First-principles data

r²SCAN gives an O atom (bonded to 1 In, 1 Ga and 1 Zn; 3.11 Å from the defect) at an O vacancy holding one H (charge +1; as H on metal; the missing O was bonded to 1 In and 2 Zn; nearest metals Zn at 2.0 Å, In at 2.1 Å, Zn at 2.3 Å, Ga at 2.8 Å and Ga at 3.0 Å) in amorphous form of InGaZnO$_4$ (remark: not checked against measurements; a learned potential made the glass; without the cell's charged background, about 0.2 eV higher per unit of positive charge; with the core hole its sign may differ) an initial-state O 1s core-level binding energy shift relative to the O average in the defect-free film of 0.07 eV and a defect-induced initial-state shift in the O 1s binding energy of the same atom of 0.05 eV.